compound, space group, functional, result
orthorhombic BiAuNa2, Cmcm, PBE, ρ_calc 6.79 g/cm³; energy above the convex hull of competing phases -29 meV/atom; cohesive energy 2.32 eV per atom
GaSiS, R-3m, optB86b-vdW, formation energy -0.43 eV per atom
orthorhombic MnNaGeO4, Pnma, r2SCAN+U+rVV10, formation energy -1.98 eV per atom
tetragonal rubidium calcium trichloride (RbCaCl3), P4/mmm, r2SCAN+rVV10, formation energy -2.56 eV per atom